DFT results

Formula, Space group, Case, Theory, Result
BaRh2Sb, R-3m, "(11-20) surface, 4.5 Å film", v2-sregTM, E_vac − EF 3.71 eV
Au2SnBi, Pmmn, -, PET-OMAD-S (machine-learned potential), isotropic shear modulus μ (Hill approximation) 20.82 GPa; aggregate Young's modulus Y (VRH) 57.76 GPa; isotropic Poisson ratio (VRH) 0.387; vL (polycrystal) 2.991 km/s; aggregate shear-wave velocity VS 1.284 km/s; ΘD (elastic) 150.3 K